DFT results

formula	space group	case	method	remark	ΔE_sub [eV]
Zr3Pt5	P4/mmm	Na incorporated on the Zr sublattice (14-fold site), substitution level 1/12	r²SCAN+SOC	doubtful: it includes the strain energy of another functional's geometry	2.97
VPt3S8	P-3m1	Fe incorporated on the Pt sublattice (site 1 of 2), substitution level 1/9	MACE-MPA-0 (machine-learned potential)	doubtful: it includes the strain energy of another functional's geometry	0.26
scheelite-type CaMoO4	I41/a	Pd substituting for Mo, 1 in 4	DFT-r2SCAN	-	11.41
MAX-phase Ti2GaN	-	Mn incorporated on the Ti sublattice, substitution level 1/16	r²SCAN+rVV10	doubtful: it includes the strain energy of another functional's geometry	1.90
Al6NAsSb4	C2	Se incorporated on the Sb sublattice (site 1 of 4), substitution level 1/16	TM	doubtful: it includes the strain energy of another functional's geometry	-1.39
Ti2WMoSe8	Imm2	Cl incorporated on the Se sublattice (site 3 of 4), substitution level 1/16	r²SCAN+D3(BJ)	-	-1.05
HfZr2TiSe8	P3m1	Cl incorporated on the Se sublattice (site 7 of 8), substitution level 1/32	HSE06+D3(BJ)	doubtful: it includes the strain energy of another functional's geometry	-0.23
yttrium orthoaluminate (YAlO3)	Pnma	Ge incorporated on the O sublattice (5-fold site), substitution level 1/24	DFT-r2SCAN	-	13.09